We ran HSE06-D3(BJ)//r2SCAN+rVV10 on the reaction Ru(acac)2(CO)2 → Ru(acac)2(CO)* + CO (Ru(acac)2(CO)2 = bis(acetylacetonato)dicarbonylruthenium) at a full inhibitor layer of acetic acid (bound by AcOH + OH* → C2H3O2* + H2O; 3.4 per nm²) on a-SiO₂ with a surface OH coverage of 4.1 per nm² (A = 1.45 nm² per cell) (remark: not checked against measurements; an unconfirmed saddle; crowded by its periodic images; one patch of a glass that a learned potential made; the slab has a lower form) and found that its energy barrier with respect to the adsorbed state is 2.06 eV.

When the etch step (*Si)2(*SiH)SiF + HF(g) + H2O(g) → (*Si)(*SiH)SiF2 + *SiH + H2O(g) (HF breaking the Si-Si back bond, with H2O as the proton's relay) on (2×1) Si(100) with H on every dimer atom, one each (surface area of 1.18 nm² per cell) is calculated with rev-vdW-DF2//r2SCAN+rVV10 (remark: r2SCAN+rVV10 missed its lab check on barriers; a higher saddle may lie on the way; the saddle covers only a later part of the step), the reaction barrier with respect to the adsorbed reactant is 1.25 eV and the ETS relative to the separated reactants is 0.43 eV.

We ran HSE06-D3(BJ)//r2SCAN+rVV10 on the reaction Cl* + H* → HCl(g) (recombinative desorption) at neighbouring atoms of two dimers in one row (Si-Cl and Si-H) on Si(001)-2×1 surface with a single subsurface Ge atom beneath the reactive site, otherwise clean (A = 2.36 nm² per surface cell) (remark: r2SCAN+rVV10 missed its lab check on barriers; no saddle was found) and found that its barrier height is 2.68 eV.

We ran rev-vdW-DF2 on r2SCAN+rVV10 geometries on the reaction Si-N + H2 → Si-H + H-N of one molecule with one Si-N bond in a-Si₂N₂O (via the lowest-energy TS located among the bonds studied) (remark: barely checked against measurements; a learned potential made the glass; probably about 0.2 eV too low, to judge by coupled cluster on molecules) and found that its ΔE‡ relative to the molecule's lowest minimum beside the bond is 0.62 eV.

When the reaction H2S(g) → SH* + H* (dissociative adsorption) at two bonded surface atoms (bare Ge and bare Ge) on H-covered Ge(110) surface, apart from the reacting sites (A = 1.36 nm² per surface cell) is calculated with HSE06-D3(BJ)//r2SCAN+rVV10 with a ωB97M-V cluster correction (remark: r2SCAN+rVV10 missed its lab check on barriers), the activation energy with respect to the adsorbed reactant is 0.72 eV, the TS energy vs. separated reactants is -0.05 eV and the barrier for the reverse reaction is 1.88 eV.

We ran rev-vdW-DF2//r2SCAN+rVV10 on the reaction acetone → C3H6O* (in which its C bonds to the surface's N) on clean TiN (100) facet (A = 1.16 nm² per cell) (remark: r2SCAN+rVV10 missed its lab check on barriers) and found that its energy barrier with respect to the adsorbed state is 0.59 eV and its apparent activation energy relative to the separated reactants is -0.37 eV.

We ran r2SCAN+rVV10 on the reaction OH* + CF3COOH → O2CCF3* + H2O (surface group's replacement) on hydroxylated monoclinic HfO₂(-111) surface with terminal and bridging OH densities of 2.3 and 2.3 nm⁻², respectively (A = 1.31 nm² per surface cell) (remark: not checked against measurements; a barrierless path may exist; a higher saddle may lie on the way; the saddle covers only a later part of the step; the saddle may be that of another motion) and found that its forward barrier from the beginning of the reaction path is 0.01 eV, its TS energy vs. separated reactants is -1.89 eV, its barrier for the back reaction of the adsorbed products is 0.32 eV and its Ea,overall incl. desorption (largest energy increase from any state to a later one) is 1.27 eV.

We ran r2SCAN+rVV10 on the reaction PhSH → SPh* + H* (by S-H scission, opening one of the surface's Si-N bonds; PhSH = benzenethiol) on amorphous Si3N4 with 4.3 NH2 and 4.3 NH per nm² (1.16 nm² cell) (remark: this method missed its lab check on barriers; a lower path may exist; its edge-sharing tetrahedra may be unusually reactive; one patch of a glass that a learned potential made; the slab has a lower form) and found that its energy barrier with respect to the adsorbed state is 0.72 eV and its apparent activation energy relative to the separated reactants is -0.10 eV.

We ran optB88-vdW//r2SCAN+rVV10 on the reaction O-H* + SiHCl3 → O-SiHCl2* + HCl on a-Al₂O₃ with a surface OH coverage of 7.2 per nm² (A = 1.11 nm² per cell) (remark: r2SCAN+rVV10 missed its lab check on barriers; includes a surface proton's move; one patch of a glass that a learned potential made; other bonds change too; the slab has a lower form) and found that its energy barrier with respect to the adsorbed state is 0.14 eV.

We ran RPBE//r2SCAN+rVV10 on the reaction O-H* + AlCl3 → O-AlCl2* + HCl (first ligand exchange) on hydroxylated hexagonal La₂O₃(0001) surface with 10.0 OH/nm² (A = 1.20 nm² per surface cell) (remark: r2SCAN+rVV10 missed its lab check on barriers; the saddle may be that of another motion) and found that its activation energy from an intermediate is 1.18 eV, its TS energy vs. separated reactants is -1.59 eV, its backward barrier from an intermediate is 0.82 eV and its Ea,overall incl. desorption (largest energy increase from any state to a later one) is 1.18 eV.

When the etch step *AlCl + *Cl → AlCl2(g) (the Al is an adatom, and takes Cl from the terrace) on RuAl(110) with a terrace Cl coverage of 4.0 nm⁻² (surface area of 1.00 nm² per cell) is calculated with r2SCAN+rVV10 (remark: not checked against measurements; r2SCAN+rVV10's magnetism here may be an artefact), the activation energy barrier is 0.39 eV and the ETS − E_products(ads) is 0.13 eV.

We ran RPBE//r2SCAN+rVV10 on the ligand transfer F* + Hhfac → hfac* + HF, which hands hfac to a top Al atom (originally bonded to 5 F) on amorphous AlF₃ (surface area of 1.39 nm² per cell) (remark: r2SCAN+rVV10 missed its lab check on barriers; a higher saddle may lie on the way; a lower path may exist; one site of one small amorphous model; the barrier may be largely the molecule's release from another site) and found that its reaction barrier with respect to the adsorbed reactant is 1.64 eV, its ETS relative to the separated reactants is 1.27 eV and its ETS − E_products(ads) is 0.15 eV.